First-principles data

r2SCAN gives marcasite-type ruthenium diarsenide a density of 8.24 g/cm³, an energy above competing phases of -139 meV/atom and a cohesive energy of 4.46 eV/atom. As measured, RuAs2 (Pnnm) has a density of 8.25 g/cm³ (marcasite, from X-ray cell).

r2SCAN gives Ag₃NbS₄ (P-43m, cubic) a density of 4.08 g/cm³, an energy above competing phases of -20 meV/atom and a cohesive energy of 3.92 eV/atom.

r2SCAN predicts that sodium carbonate (C2/m, monoclinic) has a density of 2.61 g/cm³, an energy above competing phases of -234 meV/atom and a cohesive energy of 4.92 eV/atom. In experiments on Na2CO3 (C2/m), the density is 2.54 g/cm³ (natrite) and the cohesive energy is 2809.5 kJ/mol (enthalpy of atomisation at 298.15 K).

r2SCAN predicts that BaLaFeH₇ (F-43m, cubic) has a density of 5.20 g/cm³, an energy above competing phases of 151 meV/atom and a cohesive energy of 3.08 eV/atom.

r2SCAN gives MgAu₂Ga (P6₃/mmc, hexagonal) a density of 11.20 g/cm³, an energy above competing phases of -23 meV/atom, a cohesive energy of 3.29 eV/atom and a states at Fermi level of 0.21 per eV per atom.

r2SCAN predicts that cubic perovskite barium zirconate has a density of 6.18 g/cm³, an energy above competing phases of -52 meV/atom and a cohesive energy of 6.85 eV/atom. Experimentally, BaZrO3 (Pm-3m) has a density of 6.26 g/cm³ (cubic, theoretical density).

PBE gives LaCoSi (P4/nmm, tetragonal) (treated as non-magnetic) a density of 6.20 g/cm³, a cohesive energy of 5.28 eV/atom and a states at Fermi level of 0.65 per eV per atom.

r2SCAN gives In4TiGe3O14 (R-3m) a density of 6.71 g/cm³, an energy above competing phases of 30 meV/atom and a cohesive energy of 5.00 eV/atom.

r2SCAN gives KLa₂H₂S₂ (R-3m, rhombohedral) a density of 3.93 g/cm³, an energy above competing phases of 32 meV/atom, a cohesive energy of 4.31 eV/atom and a states at Fermi level of 0.18 per eV per atom.

r²SCAN+rVV10 predicts that Li3P (Fm-3m) has a density of 1.66 g/cm³, an energy above competing phases of 33 meV/atom and a cohesive energy of 2.86 eV/atom. As measured, Li3P (hexagonal, P63/mmc) has a density of 1.43 g/cm³.

r2SCAN predicts that RuOsIrP₂ (P3m1, trigonal) has a density of 12.96 g/cm³, a cohesive energy of 6.08 eV/atom and a states at Fermi level of 0.237 per eV per atom.

r2SCAN predicts that AgMgCl₃ (R-3, rhombohedral) has a density of 3.55 g/cm³, an energy above competing phases of 15 meV/atom and a cohesive energy of 3.24 eV/atom.

r²SCAN+rVV10 predicts that 2H-AuAlO₂ has a density of 9.64 g/cm³, an energy above competing phases of 19 meV/atom and a cohesive energy of 5.44 eV/atom.

r2SCAN predicts that La3W2N6 (I4/mmm) has a density of 8.99 g/cm³, an energy above competing phases of 40 meV/atom, a cohesive energy of 6.44 eV/atom and a states at Fermi level of 0.36 per eV per atom.

r²SCAN+rVV10 gives lithium hafnium chloride (P-31m, trigonal) a density of 3.54 g/cm³, an energy above competing phases of 27 meV/atom and a cohesive energy of 4.13 eV/atom.

r2SCAN gives Li3Te2 (P4/nmm) a density of 3.87 g/cm³, an energy above competing phases of 118 meV/atom, a cohesive energy of 2.81 eV/atom and a states at Fermi level of 0.10 per eV per atom.